Calculated properties

Calculations on Cl loss from adsorbed MoCl3 to give MoCl2* and Cl* on β-Mo2N(001) with Mo/N termination with r2SCAN+rVV10//rev-vdW-DF2 (remark: this method puts whole depositions too far uphill) yield a ΔE of reaction with adsorbates at infinite separation of -0.35 eV.
With DFT (r2SCAN), we obtain for CdTe in F-43m, #216 (fully relaxed (111)[11-2] shear deformation) a length of the most stretched Cd–Te bond at 38.5% shear strain of 2.905 angstrom, a length of the most stretched Cd–Te bond at 42% shear strain of 2.917 angstrom, a length of the most stretched Cd–Te bond at 45.5% shear strain of 2.932 angstrom, a length of the most stretched Cd–Te bond at 49% shear strain of 2.949 angstrom, a length of the most stretched Cd–Te bond at 51.3% shear strain of 2.960 angstrom and a length of the most stretched Cd–Te bond at 52.5% shear strain of 2.967 angstrom.
With r2SCAN on HSE06 geometries, we obtain for Y on Si's site in diamond cubic Si in Fd-3m (charge 0, spin 1/2, about C1 symmetry, nucleus: Si with 3 Si at 2.32 to 2.35 Å and 1 Y at 2.80 Å, part of the defect and with the most spin) (remark: sensitive to the k-mesh) a Voronoi atomic spin population ρ of 0.317 electrons.
With transition-state theory on r2SCAN+rVV10, we obtain for the reaction HfCl4 → HfCl3* + Cl* at a full inhibitor layer of 2,2,6,6-tetramethyl-3,5-heptanedione (enol) (bound by Hthd + OH* → C11H19O2* + H2O; 1.7 per nm²) on a-HfO2 (6.7 OH/nm²) (at a gas pressure of 10 Pa, in a 1.19 nm² simulation cell) (remark: not checked against measurements; from a constrained structure, not a true saddle; in the adsorbed product the ligand only bridges to the surface; one patch of a glass that a learned potential made; the product can fall back, so it assumes a further step that takes 1 s; the top may be a constrained point on the way into the layer; with estimated vibrations) a log10 of net reaction events per site per second at 150 °C, disregarding competing reactions of -11.6, a log10 of net reaction events per site per second at 250 °C, disregarding competing reactions of -9.6 and a log10 of net reaction events per site per second at 350 °C, disregarding competing reactions of -8.9.
Calculations on H at the Σ11 [1-10] symmetric tilt grain boundary with (113) boundary plane in fcc Rh (interstitial, 8.35 solute atoms/nm²) with r2SCAN + Landauer transport (remark: this method missed its lab check on pure metals' clean boundaries) yield a segregation-induced change in GB specific resistance of 0.039 fΩ m², a Sharvin-corrected specific resistance of 0.233 fΩ m², a mean probability of electron backscattering at the interface of 35.5 % and a Landauer conductance per unit area of 1.523 ×10¹⁵ S/m².
With rev-vdW-DF2, we obtain for adsorbed CH2CHOH on Mo(110) (remark: this method missed its lab check) an adsorbate binding energy (negative = attractive) of -1.85 eV and a formation energy referenced to gas-phase CH4, H2O and H2 of 1.10 eV.
Calculations on a regular Si-O bond near the interface of SiO2 on Si(001) (0.7 Å into the amorphous SiO2 from interface 1, total charge 0, reaction: among the atoms of Si-O + H2, a step that breaks H-H and forms Si-H and O-H) with HISS (remark: one path at one site in one model; a more direct path may be much lower; not checked against measurements) yield a transition-state energy, ETS, with the bare neutral site and H2 in the gas phase as the energy zero of 2.71 eV.
Calculations on Si_i in PdSi in Pnma, #62 with DFT (r2SCAN) (remark: this method missed its lab check on diffusion in compounds; its lowest form is Si on Pd's site plus Pd interstitial; a lower path may exist) yield an a-axis diffusion barrier of 1.05 eV, a total activation enthalpy of diffusion along [100], ΔHf + ΔHm, at stoichiometry and 300 °C of 3.52 eV and a diffusion barrier along [100] with the lowest metastable state along the pathway as the energy zero of 0.38 eV.
Calculations on adsorbed Zn(C2H5)Cl on Ir(111) with r2SCAN+rVV10//rev-vdW-DF2 (remark: the same calculation in rev-vdW-DF2 missed its lab check; a bond is so stretched that an adsorbate may be little more than its pieces; some starts fell apart, so it may be short-lived) yield an adsorbate binding energy (negative = attractive) of -1.94 eV and a formation energy referenced to solid Zn and gas-phase CH4, HCl and H2 of -0.41 eV.
With rev-vdW-DF2, we obtain for adsorbed SiClCH3 on Ni(111) (remark: this method missed its lab check) an energy of formation from CH4(g), SiH4(g), HCl(g) and H2(g) of -2.08 eV.
Calculations on the reaction [C7H18NO2Si]* + Ru(tmm)(CO)3 → [C7H18NO2Si]Ru(tmm)(CO)2* + CO (Ru(tmm)(CO)3 = tricarbonyl(trimethylenemethane)ruthenium) at a full inhibitor layer of (3-aminopropyl)triethoxysilane (bound by APTES + H* → SiC7H18NO2* + C2H6O; 1.4 per nm²) on a-SiO2 (4.1 OH/nm²) (at a gas pressure of 10 Pa, in a 1.45 nm² simulation cell) with transition-state theory on rev-vdW-DF2//r2SCAN+rVV10 (remark: not checked against measurements; an unconfirmed saddle; one patch of a glass that a learned potential made; other bonds change too; the slab has a lower form; with estimated vibrations) yield a log10 of net reaction events per site per second at 150 °C, disregarding competing reactions of -14.2, a log10 of net reaction events per site per second at 250 °C, disregarding competing reactions of -11.8 and a log10 of net reaction events per site per second at 350 °C, disregarding competing reactions of -10.2.
Calculations on H_ad on acac/Ru(10-15) with an acac areal density of 1.8 nm⁻² (1.69 nm² cell, acac: acetylacetonate) with r2SCAN+rVV10//rev-vdW-DF2 (remark: the same calculation in rev-vdW-DF2 missed its lab check on clean surfaces) yield a ΔE_form, H2(g) reference of -0.73 eV.
Calculations on the Si–N bond-breaking reaction between OH⁻ and a cluster mimicking silicon nitride (Si(NH2)2(OH)-NHSiH3) under aqueous conditions (1 further explicit water, etchant at 1 mol/L, associative path) with PBE0-D3(BJ)/SMD//B3LYP-D4 (remark: this method missed its lab check; with so few waters the separated reactants lie too high, so the etchant seems too reactive; ωB97M-V's Si-N barriers are far below those from measured etch rates) yield a ΔG‡(25 °C, largest rise from reactants or any earlier minimum) of 56.7 kJ/mol and a log10 of the reaction rate per bond in 1/s from the Eyring equation at 25 °C with 1 M etchant of 2.9.
Calculations on the band of the twist of CH2 bonded to C and S (mixed with the rock of CH3 bonded to C; the higher in wavenumber of 2 such; one mode per cell) at the reacting site after the step EtSH → SEt* + H* (EtSH dissociates at a bond to H) on uncovered (111) face of copper (0.9 nm² per periodic cell) with r2SCAN+rVV10 (remark: not checked against measurements; the product may have lower forms) yield a per-cell infrared absorption intensity for light polarized normal to the surface of 0.0 km/mol.
With DD-RSH-CAM, we obtain for interstitial Ru in zinc-blende InP in F-43m a nearest-neighbour distance dNN of Ru (neighbour: P), charge +2 of 2.46 angstrom, a nearest-neighbour distance dNN of Ru (neighbour: P), charge +1 of 2.34 angstrom and a nearest-neighbour distance dNN of Ru (neighbour: P), charge 0 of 2.38 angstrom.
With r2SCAN-D4/SMD//B3LYP-D4, we obtain for aqueous Si–N bond cleavage by HF and H3O⁺ at a Si(NH2)-NH corner site of the Si4(NH)6 cage model of silicon nitride (other corners H-terminated) (explicit solvation by 3 extra waters, 1 molar etchant in preassociated form, direct channel, not via an adduct) (remark: this method missed its lab check; the change with temperature is unreliable; ωB97M-V's Si-N barriers are far below those from measured etch rates) a log10 k (Eyring, per bond, k in s⁻¹, 80 °C, 1 M preassociated etchant) of 11.1.
With DFT (r2SCAN), we obtain for an O atom (bonded to 1 In, 1 Ga and 1 Zn; to 2 In, 1 Ga and 1 Zn without the defect; 3.05 Å from the defect) at interstitial H (charge -1; as a hydroxyl; nearest metals Ga at 2.2 Å, In at 2.6 Å, In at 2.6 Å, Zn at 2.9 Å and In at 3.4 Å) in a-InGaZnO4 (cooling rate 270 K/ps) (remark: not checked against measurements; a learned potential made the glass; it may ionize in a larger cell; metals trap two of the electrons, and in HSE06 such forms are almost never as stable as charge +1; without the cell's charged background, about 0.2 eV higher per unit of positive charge; with the core hole its sign may differ) an O 1s BE shift (initial state only) vs. mean O BE of the defect-free film of -0.27 eV and an initial-state chemical shift of the O 1s XPS binding energy from the same atom's defect-free value of -0.77 eV.
With B2GP-PLYP-D3(BJ)//ωB97X-D3(BJ), we obtain for the gas-phase dissociative electron attachment e⁻ + Ru(allyl)2(CO) → Ru(allyl)(CO)⁻ + allyl (remark: not checked against measurements; a ground state's spin is unsure) a thermochemical threshold at 0 K of 1.69 eV.
Calculations on the reaction Ni(EtCp)2* + H* → Ni(EtCp)* + EtCpH* on Ni-terminated δ-Ni2Si(100) (axes b < a < c) (EtCpH: 1-ethylcyclopentadiene) with optB88-vdW//rev-vdW-DF2 (remark: this method puts whole depositions too far uphill) yield a ΔE of reaction with adsorbates at infinite separation of -2.66 eV.
With RPBE at r2SCAN's lattice, we obtain for Zn on In's site next to interstitial H in bixbyite In2O3 in Ia-3 (charge 0, C1 symmetry) a H-O bond distance at the defect site of 1.019 angstrom and a H···O distance from the defect H atom to the nearest acceptor it points toward of 1.584 angstrom.
With rev-vdW-DF2, we obtain for the reaction HCl* + O* → OH* + Cl* on Al-terminated γ-TiAl(110) (remark: not checked against measurements) a ΔE of reaction with adsorbates at infinite separation of -0.28 eV.
With PBE0-D3(BJ)//ωB97X-D3(BJ), we obtain for the gas-phase EI fragmentation V(O)H2 + e⁻ → [VH2]⁺ (rearrangement ion) + O + 2e⁻ (remark: not checked against measurements) a thermochemical threshold at 0 K of 12.77 eV.
Calculations on wurtzite-structure GaN with 8.33% of its cation sites occupied by La ((0001)-oriented film at +3% biaxial strain, single Ga44La4N48 special quasirandom structure) with DFT (r2SCAN) (remark: not checked against measurements) yield a stiffened longitudinal acoustic velocity along c of 7.22 km/s.
With harmonic transition-state theory on RPBE//rev-vdW-DF2, we obtain for the elementary step Ta(NH)Cl* → TaNCl* + H* on the N-terminated (10-11) surface of ε-phase TaN a log10 of the forward rate constant in s⁻¹ at 200 °C of 4.2, a log10 of the forward rate constant in s⁻¹ at 300 °C of 5.7, a log10 of the forward rate constant in s⁻¹ at 400 °C of 6.8 and a log10 of the backward rate constant in site⁻¹ s⁻¹ at 300 °C and unit coverages of 0.5.